First-principles data

Ti₃AuC (titanium gold carbide) in Pm3̄m, #221, neutral vacancy on the Ti sublattice (V(Ti)), calculated in a cell of 40 atoms
functional: DFT-HSE06
density of states within about 0.4 eV of the Fermi level: 0.323 states/eV per atom

Pt(0001) slab in P6₃/mmc, #194, t_film = 11.5 Å
functional: DFT-r2SCAN
density of states within about 0.4 eV of the Fermi level: 1.587 states/eV per atom

Ca₅InSi₂ (calcium indium silicide) in Fmmm, #69, neutral Ca-on-In antisite defect (Ca(In)), calculated in a cell of 32 atoms
functional: r²SCAN+SOC
density of states within about 0.4 eV of the Fermi level: 0.487 states/eV per atom

alpha-Nb₂C in Pnma, #62, Sc dopant on a Nb site (Sc(Nb)) (site 2 of 2), substituted fraction x = 1/16
functional: DFT-HSE06
density of states within about 0.4 eV of the Fermi level: 0.352 states/eV per atom

Ga4AlPSb4 in R3m, Zn substituting for Ga (site 3 of 4), 1 in 12
functional: DFT-HSE06
density of states within about 0.4 eV of the Fermi level: 0.117 states/eV per atom

Ca₂AgZn₅ intermetallic in P2₁/m, #11, neutral interstitial Ag (Agᵢ), calculated in a cell of 32 atoms
functional: DFT-HSE06
density of states within about 0.4 eV of the Fermi level: 0.384 states/eV per atom

ordered IrGa₀.₂Al₀.₈ in P4/mmm, #123, neutral Ga-on-Ir antisite defect (Ga(Ir)) (site 1 of 3), calculated in a cell of 40 atoms
functional: r²SCAN+D3(BJ)-ATM
density of states within about 0.4 eV of the Fermi level: 0.345 states/eV per atom

Sc5SbTe5 in P-1, neutral Sb-on-Te antisite (site 2 of 3), 33-atom cell
functional: DFT-HSE06
density of states within about 0.4 eV of the Fermi level: 0.317 states/eV per atom

Mg₃RuZn₈ intermetallic in P3m1, #156
functional: WC
density of states within about 0.4 eV of the Fermi level: 0.248 states/eV per atom

LaZnSn intermetallic in P6₃/mmc, #194, Ba dopant on a La site (Ba(La)) (site 1 of 2), substituted fraction x = 1/12
functional: r²SCAN+SOC
density of states within about 0.4 eV of the Fermi level: 0.190 states/eV per atom

Ba₂CuO₃ (barium copper oxide) in Immm, #71
functional: r²SCAN+D3(BJ)-ATM
density of states within about 0.4 eV of the Fermi level: 0.125 states/eV per atom

ordered In₀.₇₅Al₀.₂₅P in R3̄m, #166, neutral interstitial H (Hᵢ), calculated in a cell of 32 atoms
functional: DFT-HSE06
density of states within about 0.4 eV of the Fermi level: 0.254 states/eV per atom

MgY₃Zn₄ intermetallic in R3̄m, #166
functional: HSEsol
density of states within about 0.4 eV of the Fermi level: 0.485 states/eV per atom

SiS in Cmc2₁, #36
functional: vdW-DF3-opt2
density of states within about 0.4 eV of the Fermi level: 0.046 states/eV per atom

CoPtNiAl₃ intermetallic in P4/mmm, #123, Pd dopant on a Ni site (Pd(Ni)), substituted fraction x = 1/8
functional: r²SCAN+rVV10
density of states within about 0.4 eV of the Fermi level: 0.413 states/eV per atom

Ge₇Si₄C in Cm, #8, neutral vacancy on the Ge sublattice (V(Ge)) (site 4 of 7), calculated in a cell of 36 atoms
functional: DFT-r2SCAN
density of states within about 0.4 eV of the Fermi level: 0.143 states/eV per atom

Mg₅Y₆Bi intermetallic in Immm, #71, neutral vacancy on the Y sublattice (V(Y)) (next to 1 Bi, 7 Mg and 6 Y), calculated in a cell of 24 atoms
functional: HSE03
density of states within about 0.4 eV of the Fermi level: 0.769 states/eV per atom

Ba₅Sr₄Ca₄ intermetallic in P1̄, #2, Mg dopant on a Sr site (Mg(Sr)), substituted fraction x = 1/8
functional: DFT-r2SCAN
density of states within about 0.4 eV of the Fermi level: 1.324 states/eV per atom

LaRhAl₄Si₂ (lanthanum rhodium aluminum silicide) in P4/mmm, #123, In dopant on an Al site (In(Al)), substituted fraction x = 1/16
functional: DFT-HSE06
density of states within about 0.4 eV of the Fermi level: 0.242 states/eV per atom

Y₄GeBi₂Te in P2/m, #10
functional: DFT-HSE06
density of states within about 0.4 eV of the Fermi level: 0.146 states/eV per atom

TiMo₂Se₆ (titanium molybdenum selenide) in P3m1, #156, Te dopant on a Se site (Te(Se)) (site 6 of 6), substituted fraction x = 1/24
functional: r²SCAN+rVV10+SOC
density of states within about 0.4 eV of the Fermi level: 0.201 states/eV per atom

IrRh₅Pt₄ intermetallic in P4/mmm, #123, Au dopant on a Rh site (Au(Rh)) (site 1 of 3), 20% Au-doped
functional: DFT-HSE06
density of states within about 0.4 eV of the Fermi level: 0.855 states/eV per atom

Ni₅GeAs in P4/mmm, #123, neutral vacancy on the Ge sublattice (V(Ge)), calculated in a cell of 28 atoms
functional: HSEsol
remark: doubtful: the average over energy may be far from the value at the Fermi level itself, and can even change the other way
density of states within about 0.4 eV of the Fermi level: 0.221 states/eV per atom

La₆PtSe₅ (lanthanum platinum selenide) in C2/m, #12, Sr dopant on a La site (Sr(La)) (site 1 of 2), substituted fraction x = 1/18
functional: DFT-PBEsol
density of states within about 0.4 eV of the Fermi level: 0.587 states/eV per atom

Ta2Al in I41/amd, neutral Ta vacancy (next to 4 Al and 8 Ta), 24-atom cell
functional: DFT-r2SCAN
density of states within about 0.4 eV of the Fermi level: 0.542 states/eV per atom

Ti₃W intermetallic in Cmcm, #63, neutral W-on-Ti antisite defect (W(Ti)) (14-fold site), calculated in a cell of 32 atoms
functional: DFT-r2SCAN
density of states within about 0.4 eV of the Fermi level: 1.379 states/eV per atom

PoS2 in Fm-3m
functional: rSCAN
density of states within about 0.4 eV of the Fermi level: 0.231 states/eV per atom

Sr2Rh4Sn3Bi in P-4m2, neutral Rh vacancy (site 1 of 3), 30-atom cell
functional: DFT-HSE06
density of states within about 0.4 eV of the Fermi level: 0.413 states/eV per atom

Ti₂PdIn intermetallic in P4/mmm, #123
functional: DFT-PBEsol
density of states within about 0.4 eV of the Fermi level: 1.154 states/eV per atom

NpGe₃ (neptunium germanide) in P4/mmm, #123, neutral interstitial O (Oᵢ), calculated in a cell of 32 atoms
functional: DFT-PBEsol
density of states within about 0.4 eV of the Fermi level: 1.355 states/eV per atom
spin polarisation near the Fermi level: -0.08 %
net spin moment of the cell: 0.177 μB
largest spin moment on one atom: 3.020 μB

NiAg7 in Fm-3m
functional: r²SCAN+rVV10
remark: doubtful
density of states within about 0.4 eV of the Fermi level: 0.334 states/eV per atom

Hf₃Co₂Ga₄ intermetallic in P6̄, #174
functional: DFT-r2SCAN
density of states within about 0.4 eV of the Fermi level: 0.467 states/eV per atom